{"formula": "Sn cluster with 5 atoms on H-covered Si(111), at one H per top Si atom", "case": "most stable cluster geometry obtained, surface reaction not included", "xc": "rev-vdW-DF2", "remark": "the same calculation in r2SCAN+rVV10 missed its lab check; includes a change of depth between the clusters; rests on an intact structure that is metastable against reacting with the surface", "ΔE of fission into supported clusters of size 3 and 2 [eV]": 3.15}